Simulation summary

- tetragonal MnTiCl5 (I41/a): r2SCAN+U volume 25.4 Å^3/atom
- β-MnO2 (P42/mnm): r2SCAN+U+rVV10 magnetization M 0.00 μ_B/atom
- monoclinic KAuTe4 (P2/c): r2SCAN+rVV10 K_0 18 GPa
- CaCeNi4Al2 (P-6m2): r2SCAN volume 17.3 Å^3/atom
- MoSCl (F-43m): optB88-vdW formation energy -1.07 eV/atom
- TlCuAu4S3 (Ibam): r2SCAN+rVV10 theoretical density 10.15 g/cm³, cohesive energy 3.59 eV/atom
- KMnCl2F (P4/mmm): r2SCAN+U formation energy -2.28 eV/atom
- orthorhombic Na4LiAu3O4 (Pmn21): r2SCANh calculated energy band gap 2.57 eV
- orthorhombic CsAgCrTe2 (Cccm): r2SCAN+rVV10 largest site-resolved magnetic moment 3.58 μ_B, saturation magnetization 0.00 T, ferromagnetic stabilization energy relative to the lowest competing magnetic order -28 meV per magnetic atom
- orthorhombic Ni2F5 (C2221): r2SCAN+U largest site-resolved magnetic moment 1.71 μ_B, saturation magnetization 0.00 T, ferromagnetic stabilization energy relative to the lowest competing magnetic order -6 meV per magnetic atom
- orthorhombic PrPd8B (Cmmm): r2SCAN+rVV10 theoretical density 10.66 g/cm³, signed distance to the hull of all other phases (positive above) 89 meV per atom, density of states at the Fermi level 0.43 per eV per atom
- KPtIn2 (Cmcm): r2SCAN formation energy -0.46 eV/atom